First-principles data

| Formula | Symmetry | Theory | Net moment [μB per atom] |
|---|---|---|---|
| LiTlUSe3 | Cmcm | r²SCAN+rVV10 | 0.00 |
| YbFe(OH)$_{2}$Cl$_{2}$ | Cm | r²SCAN+U+rVV10 | 0.50 |
| Li3PuSe3 | R-3 | r²SCAN | 0.00 |
| K$_{2}$EuNb$_{2}$O$_{7}$ | I4/mmm | r²SCAN | 0.00 |
| Co2HfIn | P4/mmm | r²SCAN | 0.00 |
| Zr$_{4}$TiZn | Cmmm | r²SCAN | 0.48 |
| Ba3Sr2Ca7 | P2/m | r²SCAN | 0.08 |
| CrTa3Se6 | P6322 | r²SCAN | 0.31 |
| NbV2Sn | P4/mmm | r²SCAN | 0.00 |
| Y$_{3}$Fe$_{8}$Co | R-3m | r²SCAN | 1.58 |
| Ni$_{6}$AuZnN$_{2}$ | Fm-3m | r²SCAN | 0.05 |
| CuHgPuO$_{5}$ | C2/c | r²SCAN | 0.12 |
| Ba$_{12}$Ag$_{6}$Zn | Im-3 | r²SCAN | 0.12 |
| Ca$_{2}$MnHfO$_{6}$ | P2$_{1}$/c | r²SCAN+U | 0.00 |
| LiMo$_{2}$(PO$_{4}$)$_{3}$ | P-1 | r²SCAN+U | 0.00 |
| Y$_{2}$ScSi$_{2}$ | P4/mbm | r²SCAN | 0.12 |